Calculated properties

Formula; Space group; Case; Theory; Result
intermetallic Y4Zn3In; R-3m; Hg_In center, sublattice concentration 1/4; HSE06; density of states within about 0.4 eV of the Fermi level 0.592 states/eV per atom
intermetallic MnFe; R-3m; -; r2SCAN-L; "density of states within about 0.4 eV of the Fermi level 1.222 states/eV per atom; spin polarisation near the Fermi level 67.05 %; largest spin moment on one atom 2.015 μB"
scandium rhodium boride Sc2Rh6B; Fm-3m; neutral V_Rh center, 36-atom host supercell; r2SCAN+SOC; density of states within about 0.4 eV of the Fermi level 0.736 states/eV per atom
strontium silver copper phosphide Sr2AgCu3P4; C222; -; BEEF-vdW; density of states within about 0.4 eV of the Fermi level 0.367 states/eV per atom